Calculated properties

crystal & symmetry & case & theory & remark & result \\
\hline
amorphous indium zinc oxide with an atomic In:Zn ratio of 1:5 & - & Zn atom (neighbours O at 1.88, 2.03 and 2.20 Å; H at 1.56 Å; nearest metal Zn at 2.59 Å; 1.56 Å from the defect) at an O vacancy holding one H (charge -1; as H on metal; the missing O was bonded to 1 In and 3 Zn; nearest metals Zn at 1.6 Å, Zn at 1.9 Å, In at 2.1 Å, Zn at 2.5 Å and Zn at 3.1 Å) & LAK on r2SCAN geometries & such values missed their lab check; a learned potential made the glass; it may ionize in a larger cell; metals trap two of the electrons, and in HSE06 such forms are almost never as stable as charge +1; the sign means little, as η is near 1 & C_Q(⁶⁷Zn) 36.7 MHz; EFG tensor asymmetry 0.98 \\
bare (110)-oriented NiAl surface & - & ordered monolayer of the phosphonic acid C12H27O3P (R-PO(OH)2 → RPO3H* + ½ H2, R = dodecyl), coverage 3.46 molecules nm⁻², 2 per surface cell & rev-vdW-DF2 & this kind of calculation missed its lab check; such changes were mostly too negative & ΔΦ -1.70 eV \\
layered hexagonal (held flat) AlN with Mg on 16.7% of the cation sites and Zr on 16.7% of the cation sites & - & clamped to the wurtzite phase's (0001) plane at -3% biaxial strain, one quasi-random Al32Mg8Zr8N48 cell & HSE06 on r2SCAN+rVV10 geometries & not checked against measurements & E_VBM − E_VBM(wurtzite film), aligned at the anions 0.76 eV; conduction band minimum relative to that of the wurtzite film, aligned at the anions -0.36 eV \\
Si2H6 adsorbed on the Mo(110) surface with 2.3 preadsorbed Cp ligands per nm² & - & slab area 1.75 × 10⁻¹⁴ cm² per cell & r2SCAN+rVV10//rev-vdW-DF2 & the same calculation in rev-vdW-DF2 missed its lab check on clean surfaces; an adsorbed state may be short-lived; it may split as it lands & adsorption energy ΔE_ads (exothermic negative) -0.43 eV \\
magnesium aluminate spinel & Fd-3m, no. 227 & Gd_Mg center, growth conditions chosen to minimise the dopant's formation energy, chemical potentials of -1.64 eV (Gd) and -0.8 eV (Mg) referenced to the elements & r2SCAN with HSE06 band edges + a polaron self-interaction correction & the guest's 4f shell is frozen; not checked against measurements & charge-state 0 formation energy (E_F at the VB maximum) 4.03 eV \\
borosilicate glass with four B to 15 Si (modelled as Si30B8O72) & - & reaction B-O + HCl → B-Cl + H-O of one molecule with one B-O bond, at one 1.36 Å bond picked as typical, with the attacked B bonded to 3 O, and the leaving O to 1 B and 1 Si at an angle of 143° to the bond, before the molecule comes & r2SCAN+rVV10 & the glass is a bond-switching model & atoms-in-molecules (AIM) charge on the B undergoing attack 2.43 e; net Bader charge on the departing O -1.63 e \\
a Ga dangling bond (backed by two As and one O) with added Br near the interface of Al2O3 on cation-terminated In0.5Ga0.5As(001) & - & 0.4 Å into the In0.5Ga0.5As from interface 1, the upper cation-terminated (001) face of In0.5Ga0.5As against Al2O3 & r2SCAN & one site in one model; the site was built around H, so may be tight; a lower structure may be missing; not checked against measurements & defect passivation energy with a reservoir of Br2 molecules and a mid-gap Fermi level in In0.5Ga0.5As (negative for an exothermic reaction) -1.91 eV; reaction energy of passivation by HBr with 1/2 H2 released (negative if exothermic), E_F at mid-gap of In0.5Ga0.5As -1.38 eV \\
amorphous TiB2 with one Ti atom replaced by B & - & averaged over sites & PBEsol on r2SCAN geometries & not checked against measurements; a learned potential made the glass & E_sub (vs. bulk B and bulk Ti) 3.65 eV \\
Ni atom dissolved interstitially in amorphous Hf2Si2O5N2 & - & 0 charge state, average over supercells & r2SCAN & a learned potential made the glass & Q_Bader(Ni) at the initial minimum of the migration path 0.17 e; net spin moment at the initial site of the migration path 0.0 μB; minimum Ni–neighbour separation at the beginning of the migration path 1.89 Å; deformation energy of the glass, initial site of the hop 0.55 eV \\
interstitial H in amorphous In-Ga-Zn-O with an In:Ga:Zn atomic ratio of 3:1:2 & - & 168-atom cell, configuration 4 & DD-PBE0 + transition-state theory with r2SCAN prefactors & a learned potential made the glass; the activation energy is too high, to judge by measurements & log D_0 (base 10, D_0 in cm²/s) from the Arrhenius relation D = D_0 exp(-E_a/kT), q = +1, 100 to 400 °C -1.0 \\
amorphous Ga-Zn oxide (Ga:Zn = 5:1) & - & Zn atom (bonded to 4 O at 1.93 to 2.03 Å), defect-free, quenched sample 7 & HSE06 on r2SCAN geometries & such values missed their lab check; a learned potential made the glass & C_Q(⁶⁷Zn) 12.9 MHz \\
TaN (tantalum nitride) & P-6m2, no. 187 & beryllium diffusion by exchange with a vacancy, occupying the Ta lattice site, associated with a missing Ta atom & PBEsol on r2SCAN geometries & not checked against measurements; a structure wasn't relaxed in its final electronic state; activation energies built on it missed their lab check & migration barrier E_m (∥ [001]) 2.89 eV; upper bound on the migration barrier for three-dimensional diffusion 3.43 eV; highest transition-state energy among the impurity hops, referenced to the ground-state impurity–vacancy complex 2.89 eV \\
α-quartz silica & P3221, no. 154 & (Cu_i–Ge_Si) defect complex, charge +2, spin 1/2, about C1 symmetry, nucleus: O with 2 Si at 1.68 to 1.69 Å and 1 Cu at 1.90 Å, 1.9 Å from the atom with the most spin & HSE06 & - & ¹⁷O A-tensor eigenvalue of smallest magnitude -19.5 MHz; ¹⁷O principal hyperfine coupling constant (middle by magnitude) -19.5 MHz; oxygen-17 hyperfine interaction tensor eigenvalue farthest from zero -49.6 MHz; core contribution to the ¹⁷O Fermi contact term 6.96 MHz \\
Si dangling bond (backed by two O and one Si) with Al in place of the Si near the interface of SiO2 on Si0.75Ge0.25(110) strained to Si & - & at a depth of 1.4 Å in amorphous SiO2 from interface 1 & r2SCAN & one site in one model; not checked against measurements & passivation reaction energy (negative if exothermic) exchanging atoms with fcc Al and Si (Fermi level at mid-gap of Si0.75Ge0.25) -1.47 eV \\
cubic GaP & - & technetium-for-gallium substitution, charge -1, spin 1/2, about C3v symmetry, nucleus: P with 1 Tc at 2.33 Å and 3 Ga at 2.34 Å, 2.33 Å from the atom with the most spin & HSE06 & the isotropic part lacks core polarization & isotropic hfcc a(³¹P) 40.3 MHz; axial hyperfine parameter b of phosphorus-31 (with A∥ = a + 2b) 12.9 MHz \\
formation of the PH3⁺/Cr(CO)4⁻ ion pair in electron collisions with free Cr(CO)4(PH3) molecules & - & - & B2GP-PLYP-D3(BJ)//ωB97X-D3(BJ) & not checked against measurements; spin-contaminated & thermodynamic energy threshold E_thr at 0 K 9.62 eV \\